r2SCAN predicts that Bi2CNi4 (space group I4/mmm, no. 139) has a reflectance (λ = 450 nm) of 59 %, a reflectance (λ = 550 nm) of 58 %, a reflectance (λ = 633 nm) of 58 % and a reflectance (λ = 650 nm) of 58 %. r2SCAN gives GaRh2Y (space group P4/mmm, no. 123) a reflectance (λ = 450 nm) of 52 %, a reflectance (λ = 550 nm) of 55 %, a reflectance (λ = 633 nm) of 52 % and a reflectance (λ = 650 nm) of 52 %. r2SCAN gives As4Pd2Rh2Sr3 (space group P-3m1, no. 164) a reflectance (λ = 450 nm) of 42 %, a reflectance (λ = 550 nm) of 51 %, a reflectance (λ = 633 nm) of 46 % and a reflectance (λ = 650 nm) of 44 %. r2SCAN gives AlAu6Cu2 (space group C2/m, no. 12) a reflectance (λ = 450 nm) of 53 %, a reflectance (λ = 550 nm) of 62 %, a reflectance (λ = 633 nm) of 78 % and a reflectance (λ = 650 nm) of 81 %. r2SCAN predicts that Ru3AuAl4 (space group Pmmm) has a reflectance (λ = 450 nm) of 46 %, a reflectance (λ = 550 nm) of 47 %, a reflectance (λ = 633 nm) of 45 % and a reflectance (λ = 650 nm) of 44 %. r2SCAN predicts that PdPt4B (space group C2/c) has a reflectance (λ = 450 nm) of 54 %, a reflectance (λ = 550 nm) of 63 %, a reflectance (λ = 633 nm) of 67 % and a reflectance (λ = 650 nm) of 68 %. r2SCAN gives Ir3La4 (space group R-3m, no. 166) a reflectance (λ = 450 nm) of 47 %, a reflectance (λ = 550 nm) of 48 %, a reflectance (λ = 633 nm) of 54 % and a reflectance (λ = 650 nm) of 54 %. r2SCAN gives CuGe2PdY (space group I-4m2, no. 119) a reflectance (λ = 450 nm) of 43 %, a reflectance (λ = 550 nm) of 46 %, a reflectance (λ = 633 nm) of 50 % and a reflectance (λ = 650 nm) of 50 %. r2SCAN predicts that Hf3Ni2Si4 (space group C2/m, no. 12) has a reflectance (λ = 450 nm) of 47 %, a reflectance (λ = 550 nm) of 50 %, a reflectance (λ = 633 nm) of 51 % and a reflectance (λ = 650 nm) of 52 %. r2SCAN gives AlIr2Mg (space group Fm-3m, no. 225) a reflectance (λ = 450 nm) of 46 %, a reflectance (λ = 550 nm) of 46 %, a reflectance (λ = 633 nm) of 39 % and a reflectance (λ = 650 nm) of 38 %. r2SCAN gives AsS2Sc4Si (space group P2/m, no. 10) a reflectance (λ = 450 nm) of 35 %, a reflectance (λ = 550 nm) of 40 %, a reflectance (λ = 633 nm) of 40 % and a reflectance (λ = 650 nm) of 40 %. r2SCAN predicts that BaNb4O12Sr3 (space group P4/mmm, no. 123) has a reflectance (λ = 450 nm) of 6 %, a reflectance (λ = 550 nm) of 12 %, a reflectance (λ = 633 nm) of 82 % and a reflectance (λ = 650 nm) of 84 %. r2SCAN predicts that Sr4InAl3 (space group Pmm2) has a reflectance (λ = 450 nm) of 42 %, a reflectance (λ = 550 nm) of 46 %, a reflectance (λ = 633 nm) of 46 % and a reflectance (λ = 650 nm) of 47 %. r2SCAN predicts that Ge3La2PtRh4 (space group P-4m2, no. 115) has a reflectance (λ = 450 nm) of 46 %, a reflectance (λ = 550 nm) of 52 %, a reflectance (λ = 633 nm) of 56 % and a reflectance (λ = 650 nm) of 57 %. r2SCAN predicts that AcPd2F8 (space group Immm) has a reflectance (λ = 450 nm) of 29 %, a reflectance (λ = 550 nm) of 26 %, a reflectance (λ = 633 nm) of 41 % and a reflectance (λ = 650 nm) of 39 %. r2SCAN gives BLaPt4 (space group P6/mmm, no. 191) a reflectance (λ = 450 nm) of 53 %, a reflectance (λ = 550 nm) of 57 %, a reflectance (λ = 633 nm) of 60 % and a reflectance (λ = 650 nm) of 60 %. r2SCAN predicts that Mg2RhGe2 (space group P4/mbm) has a reflectance (λ = 450 nm) of 52 %, a reflectance (λ = 550 nm) of 46 %, a reflectance (λ = 633 nm) of 46 % and a reflectance (λ = 650 nm) of 46 %. r2SCAN predicts that Ag2InSr2 (space group C2/m, no. 12) has a reflectance (λ = 450 nm) of 61 %, a reflectance (λ = 550 nm) of 59 %, a reflectance (λ = 633 nm) of 64 % and a reflectance (λ = 650 nm) of 64 %. r2SCAN predicts that N3SnZr4 (space group P63/mmc, no. 194) has a reflectance (λ = 450 nm) of 56 %, a reflectance (λ = 550 nm) of 70 %, a reflectance (λ = 633 nm) of 64 % and a reflectance (λ = 650 nm) of 64 %. r2SCAN+rVV10 gives BiCdNa (space group P63mc, no. 186) a reflectance (λ = 450 nm) of 56 %, a reflectance (λ = 550 nm) of 50 %, a reflectance (λ = 633 nm) of 49 % and a reflectance (λ = 650 nm) of 49 %. r2SCAN gives Nb4O3Zr9 (space group P63/mmc, no. 194) a reflectance (λ = 450 nm) of 55 %, a reflectance (λ = 550 nm) of 56 %, a reflectance (λ = 633 nm) of 60 % and a reflectance (λ = 650 nm) of 60 %. r2SCAN predicts that Ag3Al2Sr (space group Cmcm, no. 63) has a reflectance (λ = 450 nm) of 54 %, a reflectance (λ = 550 nm) of 59 %, a reflectance (λ = 633 nm) of 62 % and a reflectance (λ = 650 nm) of 61 %. r2SCAN predicts that AlMo3Nb3Sn (space group R3, no. 146) has a reflectance (λ = 450 nm) of 58 %, a reflectance (λ = 550 nm) of 56 %, a reflectance (λ = 633 nm) of 56 % and a reflectance (λ = 650 nm) of 56 %. r2SCAN gives Ga4LaZn3 (space group P4/mmm, no. 123) a reflectance (λ = 450 nm) of 65 %, a reflectance (λ = 550 nm) of 62 %, a reflectance (λ = 633 nm) of 61 % and a reflectance (λ = 650 nm) of 61 %. r2SCAN gives LaScNi2Ga2 (space group P-3m1) a reflectance (λ = 450 nm) of 48 %, a reflectance (λ = 550 nm) of 45 %, a reflectance (λ = 633 nm) of 52 % and a reflectance (λ = 650 nm) of 53 %. r2SCAN predicts that Mg3Sn4 (space group R-3m, no. 166) has a reflectance (λ = 450 nm) of 54 %, a reflectance (λ = 550 nm) of 84 %, a reflectance (λ = 633 nm) of 91 % and a reflectance (λ = 650 nm) of 92 %. r2SCAN gives Ge2PdSr2 (space group C2/m, no. 12) a reflectance (λ = 450 nm) of 40 %, a reflectance (λ = 550 nm) of 43 %, a reflectance (λ = 633 nm) of 42 % and a reflectance (λ = 650 nm) of 42 %. r2SCAN predicts that CuPdSe2 (space group P-1, no. 2) has a reflectance (λ = 450 nm) of 40 %, a reflectance (λ = 550 nm) of 43 %, a reflectance (λ = 633 nm) of 43 % and a reflectance (λ = 650 nm) of 44 %. r2SCAN predicts that Ti4CrCo3 (space group P4/mmm) has a reflectance (λ = 450 nm) of 56 %, a reflectance (λ = 550 nm) of 51 %, a reflectance (λ = 633 nm) of 49 % and a reflectance (λ = 650 nm) of 49 %. r2SCAN predicts that AuCoSc2 (space group P4/mmm, no. 123) has a reflectance (λ = 450 nm) of 44 %, a reflectance (λ = 550 nm) of 37 %, a reflectance (λ = 633 nm) of 44 % and a reflectance (λ = 650 nm) of 44 %. r2SCAN predicts that CTaZr (space group P3m1, no. 156) has a reflectance (λ = 450 nm) of 42 %, a reflectance (λ = 550 nm) of 47 %, a reflectance (λ = 633 nm) of 48 % and a reflectance (λ = 650 nm) of 47 %. r2SCAN predicts that Cu5GeZn (space group C2/c, no. 15) has a reflectance (λ = 450 nm) of 53 %, a reflectance (λ = 550 nm) of 63 %, a reflectance (λ = 633 nm) of 69 % and a reflectance (λ = 650 nm) of 70 %.